## GaP (F-43m) with 6.25% of the P atoms replaced by Ge (1.5×10²¹ cm⁻³), neutral dopants in a periodic supercell, undoped r2SCAN lattice parameters
r2SCAN meta-GGA results
remark: the same calculation in HSE06 missed its lab check
change from spin-orbit coupling in the optical effective mass (undoped host with as many holes in rigid bands): 3 %

## 6-cation-layer rutile (P42/mnm) TiO₂(110) slab in vacuum, 1 Hf_Ti in a bare 2×1 cell of 38 Å², dopants in the first subsurface cation layer
LDA on r2SCAN+rVV10 geometries results
remark: the same calculation in r2SCAN+rVV10 missed its lab check
segregation energy from the film's middle (negative if favorable): -0.027 eV per Hf

## hydroxylated α-Al₂O₃(0001) termination with 15.3 μ-OH/nm², N atom (in C4H13N2Si; bonded to 2 C and Si; accepting an H bond from O; one of 2 alike) of the adsorbed product of the step O-H* + SiH(NMe2)3 → O-SiH(NMe2)2* + HNMe2, surface coverage 0.73 nm⁻²
r2SCAN on r2SCAN+rVV10 geometries results
remark: the product may have lower forms
range of the initial-state N 1s shifts over the like atoms (highest less lowest): 0.07 eV

## β-N₄Si₃, iridium dopant on a silicon site, charge -1, spin 1, about Cs symmetry, nucleus: Si with 4 N at 1.66 to 1.76 Å, 2.98 Å from the atom with the most spin, mean of 2 alike
DD-PBE0 on HSE06 geometries results
remark: the ground state is unsure
net spin on the atom (in its Voronoi cell): 0.024 electrons

## amorphous In-Zn oxide (In:Zn = 1:2), In atom (bonded to 5 O; to 4 O without the defect; 3.88 Å from the defect) at interstitial H (charge -1; as a hydroxyl; nearest metals Zn at 2.4 Å, Zn at 2.4 Å, In at 2.6 Å, In at 2.7 Å and Zn at 2.7 Å)
r2SCAN meta-GGA results
remark: not checked against measurements; a learned potential made the glass; it may ionize in a larger cell; metals trap two of the electrons, and in HSE06 such forms are almost never as stable as charge +1; includes a lasting rearrangement of the glass; without the cell's charged background, about 0.2 eV higher per unit of positive charge; with the core hole its sign may differ
initial-state In 1s binding-energy shift (relative to its element's mean in the defect-free film): -0.22 eV
initial-state In 1s binding-energy shift (relative to the same atom without the defect): -0.37 eV

## H diffusing outward at the Mo/Si-terminated (110) surface of MoSi₂ in its tetragonal form, 9.3 hydrogen atoms per square nanometre adsorbed (5 per cell), the most weakly bound one diffusing from its most stable site between 2.15 and 4.3 Å deep to its most stable site up to 2.15 Å deep, the others staying on the surface, tunnelling not included
rev-vdW-DF2 + harmonic transition-state theory results
remark: not checked against measurements
log10 of the rate constant in s⁻¹ (200 °C): 8.4
log10 of the rate constant in s⁻¹ (300 °C): 9.2
log10 of the rate constant in s⁻¹ (400 °C): 9.8

## layered hexagonal AlN alloyed with Li and Ta (4.17% and 4.17% of the cation sublattice, respectively), flat layers imposed, relaxed lattice parameters and positions (zero stress), one Al₄₄Li₂Ta₂N₄₈ SQS, no configurational averaging
DFT-LDA results
remark: not checked against measurements
energy relative to the wurtzite phase: 117.0 meV per formula unit

## Al(N(CH3)2) adsorbed on Al/Rh-terminated RhAl(110) precovered with 5.9 P per nm², 1.01 nm² cell
rev-vdW-DF2 results
remark: the surface itself rearranges
net Bader charge on the adsorbate: 1.25 e
work function change on adsorption: -0.55 eV
highest harmonic wavenumber of the adsorbate: 2995 cm-1

## NNb (P-6m2), Oᵢ migration
r2SCAN meta-GGA results
remark: not checked against measurements; a lower path may have been missed
migration barrier for diffusion along [001] (without zero-point energy): 3.43 eV
migration barrier for diffusion along [001] (with zero-point energy): 3.39 eV

## gaseous Ta(vinyl)Cl4, name: tetrachloro(vinyl)tantalum
binary-encounter-Bethe (BEB) theory on G0W0 levels//ωB97X-D3(BJ) results
remark: not checked against measurements
total electron-impact ionization cross section at 100 eV: 22.3 Å²
total electron-impact ionization cross section at 200 eV: 17.3 Å²
total electron-impact ionization cross section at 500 eV: 9.93 Å²
total electron-impact ionization cross section at 1000 eV: 5.97 Å²

## otherwise chlorine-terminated Si(001)-2×1 surface, reaction P(SiH3)3(g) → P(SiH3)2* + SiH3* (dissociative adsorption) at the two atoms of one dimer (bare Si and bare Si), simulation cell of area 2.36 nm²
HSE06-D3(BJ)//r2SCAN+rVV10 results
remark: not checked against measurements
adsorption energy before reaction (negative if bound): -1.70 eV
reaction energy (from the separated reactants to the product): -2.54 eV

## amorphous Ga-Zn oxide (Ga:Zn = 1:1), Ga atom (bonded to 4 O; 2.22 Å from the defect) at an O vacancy (charge +2; the missing O was bonded to 3 Ga; nearest metals Ga at 1.8 Å, Ga at 2.2 Å, Ga at 2.5 Å, Zn at 2.9 Å and Zn at 3.8 Å)
r2SCAN meta-GGA results
remark: such values missed their lab check; a learned potential made the glass; includes a lasting rearrangement of the glass
quadrupole coupling C_Q of ⁷¹Ga: 30.9 MHz
field-gradient asymmetry η: 0.39

## short-circuited capacitor of tetragonal P4mm PbZr₀.₅Ti₀.₅O₃(001) with TiN(001) electrodes, 17 cation planes thick, ending in (Zr,Ti)O2, ordered alloy, rock-salt TiN strained to fit the film, abrupt single-domain model
PBEsol with a finer k-mesh on r2SCAN+rVV10 geometries results
remark: the same calculation in HSE06 missed its lab check; the electrode is strained by up to 5.5%; carriers spilled into the film in r2SCAN+rVV10, so barriers and fields reflect a pinned band edge, not the interface
electron barrier (interface that the polarization points away from): 0.25 eV
electron barrier (interface that the polarization points toward): -0.26 eV
hole barrier (interface that the polarization points away from): 2.14 eV
hole barrier (interface that the polarization points toward): 2.65 eV

## reaction Ni(CH2CHCH2)(Cp)* → Ni(cyclo[CCHCHCHCH])(CH2CHCH2)* + H* on Al/Ni-terminated NiAl(110) precovered with 4.3 C2H5 per nm², A = 0.94 nm²
RPBE//rev-vdW-DF2 results
remark: the layer rearranges into a higher form than its reference, and a lower one may exist
energy of the transition state relative to the gas-phase reactant: 3.09 eV
energy of the transition state less that on the clean surface, both relative to the gas: 1.59 eV

## the reaction PtF* → Pt* + F* on Pt(111)
optB88-vdW//rev-vdW-DF2 results
remark: this method puts whole depositions too far uphill
reaction energy (each species adsorbed separately): 0.91 eV

## gas-phase conversion of MoF₅ to Mo(NH₂NH)F₄ via protonolysis by N₂H₄ with release of HF
CCSD(T)//ωB97X-D3(BJ) results
remark: the same calculation in ωB97M-V missed its lab check on transition metals' reaction enthalpies
reaction enthalpy at 298 K: -59.5 kJ/mol

## Al₃As₄In (P-43m), molybdenum dopant on an aluminum site, ordered alloy
HSE06 hybrid DFT results
remark: less sure for a partly filled d or f shell
transition level above valence band (+1/0): 0.90 eV
transition level below conduction band (+1/0): 1.25 eV

## amorphous In-Ga oxide (In:Ga = 1:2), Ga atom (bonded to 4 O; 3.23 Å from the defect) at interstitial H (charge +1; as a hydroxyl; nearest metals Ga at 2.4 Å, Ga at 2.5 Å, In at 3.0 Å, Ga at 3.2 Å and Ga at 3.3 Å)
HSE06 on r2SCAN geometries results
remark: such values missed their lab check; a learned potential made the glass; includes a lasting rearrangement of the glass
quadrupole coupling C_Q of ⁷¹Ga: 17.7 MHz

## a free-standing (110) film of 6 cation layers cut from rutile (P42/mnm) GeO2, 2×1 cell, bare, doped with 2 Y for Ge and 1 O vacancy per 36 Å² cell, dopants in the outermost cation layer
r2SCAN on r2SCAN+rVV10 geometries results
remark: not checked against measurements
solution energy (taking up bixbyite Y2O3 and giving off rutile GeO2): -0.032 eV per Y
change on doping in the vacuum-level step (face near the dopants minus far face): -0.60 eV

## w-Al₀.₇₅Sc₀.₂₅N with 6.25% Zr and 2.08% compensating vacancies on the cation sublattice, uniform switching path through layered-hexagonal, (0001) film, ε_biax = -3%, one quasirandom Al₃₂Sc₁₂Zr₃N₄₈ cell
GGA-PBEsol results
remark: the same calculation in r2SCAN+rVV10 missed its lab check; real films switch at far lower fields
intrinsic coercive field from the path's steepest slope (forward): 28.2 MV/cm
intrinsic coercive field from the path's steepest slope (backward): 28.3 MV/cm

## individual Ta adatom at the Ru(0001) B-step with triangular microfacets
transition-state theory on r2SCAN+rVV10 with PBEsol's prefactor results
remark: this method missed its lab check on barriers; the slab's magnetism may be an artefact
rate per path of hopping along the step's foot (25 °C): 1.9 s⁻¹
rate per path of hopping along the step's foot (100 °C): 480 s⁻¹
rate per path of hopping along the step's foot (250 °C): 260000 s⁻¹
rate per path of hopping along the step's foot (400 °C): 8.7e+06 s⁻¹

## Pca2₁ ZrO₂ with Ca on 3.12% and Nb on 6.25% of the cation sites, stress-free, one Zr₂₉Nb₂CaO₆₄ SQS, most favourable unconstrained ferroelectric reversal path identified in a cell of 32 f.u.
HSE06 on r2SCAN+rVV10 geometries results
remark: not checked against measurements
switching barrier: 28.3 meV per formula unit

## near-interface O vacancy in HfSiO₄/Si(001), lower Si(001)/a-HfSiO₄ interface (interface 2), 2.9 Å into the a-HfSiO₄, site bonded to 3 Hf
HSE06 hybrid DFT results
remark: one site in one model; the carrier is trapped on other atoms nearby
net spin moment (charge state +1): 1 μB
shortest distance across the vacancy, Hf-Hf (charge state +1): 3.25 Å
largest Hirshfeld spin of one atom, on Si (charge state +1): 0.44 μB

## amorphous In-Zn oxide (In:Zn = 5:1), O atom (bonded to 2 In and 1 Zn; 3.48 Å from the defect) at interstitial H (charge -1; as H on metal; nearest metals In at 1.8 Å, In at 2.3 Å, In at 2.5 Å, In at 3.1 Å and In at 3.1 Å)
LAK on r2SCAN geometries results
remark: such values missed their lab check; a learned potential made the glass; usually not the lowest form at this charge; includes a lasting rearrangement of the glass
quadrupole coupling C_Q of ¹⁷O: 4.08 MHz

## the gas-phase oxidative addition PtCl2(CO)2 + PH3 → PtH(PH2)Cl2(CO)2
CCSD(T)//ωB97X-D3(BJ) results
remark: the same calculation in ωB97M-V missed its lab check on activation energies; its basis overbinds saddles with such heavy atoms, so the barrier is probably too low
activation enthalpy at 298 K (from separated reactants, singlet path): 136.4 kJ/mol

## orthorhombic Pmc2₁ MgZnO₂ with Cl at 1.3×10²¹ cm⁻³ on 3.12% of O sites, ordered alloy, periodic array of neutral dopants, site beside 2 Mg and 2 Zn, at the undoped r2SCAN lattice, a competing form, moved to the site beside 2 Mg and 2 Zn, site symmetry m
r2SCAN meta-GGA results
remark: not checked against measurements
energy relative to the preferred form with site symmetry m: 0.23 eV
mean nearest-neighbor distance of Cl: 2.379 Å
shortest nearest-neighbor distance of Cl: 2.358 Å
longest nearest-neighbor distance of Cl: 2.430 Å
displacement of Cl from the lattice site: 0.07 Å

## clean InAs(001)-β2(2×4), reaction Sb(CH3)3(g) → Sb(CH3)2* + CH3* (dissociative adsorption) at the two atoms of one dimer (bare As and bare As), the dimer is a top one, 2.96 nm² cell
r2SCAN+rVV10 results
remark: not checked against measurements; the adsorbed state is at another site
adsorption energy before reaction (negative if bound): -1.07 eV

## bare Ir(111) surface, band of the Al-C stretch of CH3 bonded to Al (mixed with the rock of CH3 bonded to Al; one mode per cell) at the reacting site before the step Cl* + AlMe2* → AlMe2Cl (earlier: AlMe2Cl monomer dissociates at its bond to Cl), simulation cell of 1.0 nm²
r2SCAN+rVV10 results
remark: not checked against measurements
infrared intensity (per cell, field normal to the surface): 19 km/mol

## a-HfO₂ terminated by OH at an areal density of 6.7 nm⁻², band of the bend of OH bonded to two Hf (the 2nd highest in wavenumber of 5 such; one mode per cell) at the reacting site before the step O-HfCl3* + H2O → O-HfCl2(OH)* + HCl (earlier: HfCl4 binds at O-H and loses Cl as HCl), simulation cell of 1.2 nm²
rev-vdW-DF2 results
remark: such values missed their lab check in r2SCAN+rVV10; one small patch, and a learned potential made the glass
harmonic wavenumber: 905 cm-1

## gas-phase dissociative electron attachment e⁻ + P(OH)(OiPr)2 → P(OH)(OiPr)⁻ (as loosely held pieces) + OiPr
r2SCAN-D4//ωB97X-D3(BJ) results
remark: not checked against measurements; a ground state's spin is unsure
thermochemical threshold energy at 0 K: 3.07 eV

## zinc blende AsGa (F-43m), pair made of a copper dopant on a gallium site and a silicon dopant on an arsenic site, lowest-energy configuration for each charge state
DD-r2SCAN results
remark: the pair may not be bound
lowest principal value of the elastic dipole (positive if it expands the crystal) (charge -3, Fermi level at the valence band top): -0.9 eV
middle principal value of the elastic dipole (positive if it expands the crystal) (charge -3, Fermi level at the valence band top): -0.9 eV
highest principal value of the elastic dipole (positive if it expands the crystal) (charge -3, Fermi level at the valence band top): -0.6 eV

## aqueous [AgBr(H2O)2], distorted T-shaped, singlet
B3LYP-D4/C-PCM with no outer waters results
bond length from Ag to Br: 2.515 Å
shortest bond length from Ag to water: 2.293 Å
longest bond length from Ag to water: 2.580 Å